La3IrIn3Sn2 in P-62m, Y substituting for La, 16.7% Y by WC => density of states within about 0.4 eV of the Fermi energy 0.429 states/eV per atom
Hf4ZnInC2 in P-6m2 by DFT-PBEsol => formation enthalpy -0.7 eV atom⁻¹